Within MACE-MPA-0 (machine-learned potential), NaLaHf2Se6 in Amm2 is found to have an energy of formation of -1.31 eV/atom.
Within SevenNet-0+D3(BJ) (machine-learned potential), Bi₅AsSe₃Te₃ in P3m1, No. 156 is found to have an energy of formation of -0.22 eV/atom.
Within PBE+rVV10L, the scandium indium aluminum nitride Sc₃In₃AlN₇ in Cm, No. 8 (remark: doubtful: it includes the strain energy of another functional's geometry) is found to have an energy of formation of -0.88 eV/atom.
Within rev-vdW-DF2, Ti3Ta3Al2C4 in P-3m1 is found to have an energy of formation of -0.82 eV/atom.
the hafnium niobium nitride HfNb₂N₃ in P4/mmm, No. 123 was studied in revPBE (remark: doubtful: it includes the strain energy of another functional's geometry), where its energy of formation equals -1.25 eV/atom.
the mercury palladium silicide HgPdSi₂ in Cmcm, No. 63 was studied in DFT (PBE), where its energy of formation equals 0.02 eV/atom.
Mg₄GeSiO₈ in P3m1, No. 156 was studied in DFT (PBEsol), where its energy of formation equals -2.63 eV/atom.
WC-type WN was studied in MACE-MPA-0 (machine-learned potential), where its energy of formation equals -0.26 eV/atom. Experiment gives it a formation enthalpy of -24.5 kJ/mol, or -0.127 eV/atom (δ, WC-type, 298 K).
the aluminum indium gallium oxide AlInGa₂O₆ in R3, No. 146 was studied in DFT (LDA), where its energy of formation equals -2.41 eV/atom.
TiTaC2 in Fd-3m was studied in PET-OMat-S (machine-learned potential), where its energy of formation equals -0.82 eV/atom.
Within SevenNet-0 (machine-learned potential), the strontium lead zirconium oxide SrPbZr₂O₆ in Pmm2, No. 25 is found to have an energy of formation of -2.85 eV/atom.
Within DFT (r2SCAN), the magnesium silver antimonide Mg₆AgSb in Amm2, No. 38 is found to have an energy of formation of -0.09 eV/atom.
KEuHfWO₆ in F4̄3m, No. 216 was studied in LAK (remark: doubtful: it includes the strain energy of another functional's geometry), where its energy of formation equals -3.01 eV/atom.
In₄AlN₃As₂ in R3m, No. 160 was studied in PET-OMat-S (machine-learned potential), where its energy of formation equals -0.01 eV/atom.
Within DFT (PBEsol), InAl2BAs4 in P3m1 is found to have an energy of formation of -0.05 eV/atom.
Within PBE+D3(BJ), Ti₄SSe₆Te in Pm, No. 6 is found to have an energy of formation of -0.97 eV/atom.
TaC in F-43m was studied in DFT (LDA), where its energy of formation equals -0.04 eV/atom. Experiment gives TaC (phase not stated) a formation enthalpy of -144.1 kJ/mol (single crystal, 298.15 K, extrapolated to x = 1 from TaC_x data, oxygen bomb calorimetry).
Within DFT (r2SCAN), the Sr-Pb compound SrPb in Cmcm, No. 63 is found to have an energy of formation of -0.73 eV/atom.
Within DFT (PBEsol), the hafnium titanium aluminum carbide HfTiAl₃C₄ in P6̄m2, No. 187 is found to have an energy of formation of -0.48 eV/atom.
Cs₄HFBr₂ in Cmmm, No. 65 was studied in SevenNet-0 (machine-learned potential), where its energy of formation equals -1.57 eV/atom.
Within DFT (PBE), the indium sodium oxide In₃Na₅O₄ in C2/m, No. 12 is found to have an energy of formation of -0.88 eV/atom.
A two-dimensional structure of hafnium sulfide HfS₂ was studied in DFT (PBE), where its energy of formation equals -1.58 eV/atom.
VAl2Sn3 in C2221 was studied in DFT (PBE), where its energy of formation equals 0.14 eV/atom.
GaAlNP in P3m1 was studied in DFT (r2SCAN), where its energy of formation equals -0.63 eV/atom.
PbSi₃C₂Ge₂ in Pm, No. 6 was studied in DFT (r2SCAN) (remark: doubtful: it includes the strain energy of another functional's geometry), where its energy of formation equals 0.28 eV/atom.
CuFeC₂O₆ in R3̄, No. 148 was studied in r²SCAN+rVV10, where its energy of formation equals -1.37 eV/atom.
Within DFT (PBEsol), Pb2TiMoO6 in I4/m is found to have an energy of formation of -2.01 eV/atom.
the tantalum vanadium selenide TaVSe₅ in Pmc2₁, No. 26 was studied in DFT (LDA) (remark: doubtful: it includes the strain energy of another functional's geometry), where its energy of formation equals -0.32 eV/atom.
WMoSb₂I₂ in P6̄m2, No. 187 was studied in DFT (LDA), where its energy of formation equals 0.27 eV/atom.
Pd₂Pt₂GeSi in P6̄m2, No. 187 was studied in DFT (PBE) (remark: doubtful: it includes the strain energy of another functional's geometry), where its energy of formation equals -0.27 eV/atom.
the lanthanum yttrium scandium oxide LaYSc₂O₆ in P3̄m1, No. 164 was studied in DFT (PBE) (remark: doubtful: it includes the strain energy of another functional's geometry), where its energy of formation equals -3.50 eV/atom.
Within SevenNet-0 (machine-learned potential), TiMoRu2Si2 in Pmc21 is found to have an energy of formation of -0.69 eV/atom.